{"formula": "orthorhombic TiNiSi", "sg": "#62", "case": "(100) surface plane, film thickness 12.3 Å", "xc": "PBE", "vacuum work function [eV]": 4.69}
{"formula": "hcp Y", "sg": "P63/mmc", "case": "(10-10) surface, 15.6 Å film", "xc": "r2SCAN", "vacuum work function [eV]": 3.38, "observed": "Y (hcp, P63/mmc): work function = 3.1 eV (polycrystal)"}